| crystal | symmetry | functional | result |
|---|---|---|---|
| La2PdCuGe2 | P-6m2 | PET-OMat-S (machine-learned potential) | modulus of rigidity (Hill average) 25.73 GPa; Young's modulus E in the Hill approximation 69.32 GPa; c11 127.2 GPa; c12 73.57 GPa; c13 56.72 GPa; c33 81.00 GPa |
| CaYGaSi | Amm2 | PET-MAD-S 1.6 (machine-learned potential) | modulus of rigidity (Hill average) 45.24 GPa; Young's modulus E in the Hill approximation 108.5 GPa; Poisson's ratio (Hill) 0.200; longitudinal sound velocity vl (polycrystalline) 5.520 km/s; shear sound speed (polycrystalline) 3.381 km/s; θD from elastic constants 386.4 K |
| ZnHgTeSe | Cm | PBEsol | modulus of rigidity (Hill average) 18.73 GPa; Young's modulus E in the Hill approximation 50.03 GPa; Poisson's ratio (Hill) 0.336; longitudinal sound velocity vl (polycrystalline) 3.288 km/s; shear sound speed (polycrystalline) 1.636 km/s; θD from elastic constants 179.9 K |
| Nb2SrO6 | C2/m | MACE-MPA-0+D3(BJ) (machine-learned potential) | modulus of rigidity (Hill average) 41.52 GPa; Young's modulus E in the Hill approximation 107.9 GPa; highest Gamma-point phonon wavenumber of the calculated cell 802.4 1/cm; Poisson's ratio (Hill) 0.300; longitudinal sound velocity vl (polycrystalline) 5.633 km/s; shear sound speed (polycrystalline) 3.012 km/s |
| Ga3AlSb3As | Pm | PBEsol | modulus of rigidity (Hill average) 31.01 GPa; Young's modulus E in the Hill approximation 78.34 GPa; highest Gamma-point phonon wavenumber of the calculated cell 330.0 1/cm; ΔH_mix relative to Ga3AlSb4 (Amm2) and Ga3AlAs4 (Amm2) 23.77 meV/atom; Poisson's ratio (Hill) 0.263; Vickers hardness HV from an empirical formula 4.683 GPa |
| Zr4SiC2S | P-6m2 | PET-OMat-S (machine-learned potential) | modulus of rigidity (Hill average) 91.91 GPa; Young's modulus E in the Hill approximation 229.2 GPa; c11 255.7 GPa; c12 87.36 GPa; c13 103.4 GPa; c33 261.6 GPa |
| Nb2NiO6 | C2/m | PBEsol | modulus of rigidity (Hill average) 44.79 GPa; Young's modulus E in the Hill approximation 119.3 GPa; maximum atom-resolved spin moment 1.553 μ_B; Poisson's ratio (Hill) 0.332; longitudinal sound velocity vl (polycrystalline) 5.787 km/s; shear sound speed (polycrystalline) 2.905 km/s |
| CdZn2HgSe3Te | Cm | PET-OMAD-S (machine-learned potential) | modulus of rigidity (Hill average) 18.62 GPa; Young's modulus E in the Hill approximation 49.87 GPa; highest Gamma-point phonon wavenumber of the calculated cell 201.8 1/cm; ΔH_mix relative to CdZn3Se3Te (Cm) and CdHg3Se3Te (Cm) 0.584 meV/atom; Poisson's ratio (Hill) 0.339; longitudinal sound velocity vl (polycrystalline) 3.488 km/s |
| YMg2Si2 | P4/mmm | PET-OMAD-S (machine-learned potential) | modulus of rigidity (Hill average) 46.07 GPa; Young's modulus E in the Hill approximation 113.7 GPa; c11 132.2 GPa; c12 41.00 GPa; c13 32.58 GPa; c33 165.6 GPa |
| Ga2MgS3Se | P1 | SevenNet-l3i5 (machine-learned potential) | modulus of rigidity (Hill average) 19.15 GPa; Young's modulus E in the Hill approximation 48.69 GPa; Poisson's ratio (Hill) 0.271; longitudinal sound velocity vl (polycrystalline) 4.239 km/s; shear sound speed (polycrystalline) 2.374 km/s; θD from elastic constants 274.0 K |
| In2AlAs2Bi | Imm2 | PET-OMat-S (machine-learned potential) | modulus of rigidity (Hill average) 21.32 GPa; Young's modulus E in the Hill approximation 55.17 GPa; Poisson's ratio (Hill) 0.294; longitudinal sound velocity vl (polycrystalline) 3.632 km/s; shear sound speed (polycrystalline) 1.962 km/s; θD from elastic constants 208.1 K |
| AlCu2Ag | I4/mmm | MACE-MPA-0 (machine-learned potential) | modulus of rigidity (Hill average) 36.86 GPa; Young's modulus E in the Hill approximation 99.88 GPa; c11 136.3 GPa; c12 104.5 GPa; c13 103.2 GPa; c33 137.6 GPa |
| Pd4CuGaAs | P4/mmm | SevenNet-0 (machine-learned potential) | modulus of rigidity (Hill average) 28.30 GPa; Young's modulus E in the Hill approximation 79.56 GPa; c11 171.5 GPa; c12 116.4 GPa; c13 130.4 GPa; c33 168.6 GPa |
| AlNiPt2 | P4/mmm | MACE-MPA-0 (machine-learned potential) | modulus of rigidity (Hill average) 90.49 GPa; Young's modulus E in the Hill approximation 237.6 GPa; c11 312.0 GPa; c12 170.0 GPa; c13 169.5 GPa; c33 266.0 GPa |
| Ru2TaTi | Cmcm | PET-OMat-S (machine-learned potential) | modulus of rigidity (Hill average) 70.59 GPa; Young's modulus E in the Hill approximation 191.8 GPa; Poisson's ratio (Hill) 0.358; longitudinal sound velocity vl (polycrystalline) 5.231 km/s; shear sound speed (polycrystalline) 2.457 km/s; θD from elastic constants 331.7 K |
| BiSbSTe2 | Cm | PET-OMAD-S+D3(BJ) (machine-learned potential) | modulus of rigidity (Hill average) 21.37 GPa; Young's modulus E in the Hill approximation 55.70 GPa; Poisson's ratio (Hill) 0.303 |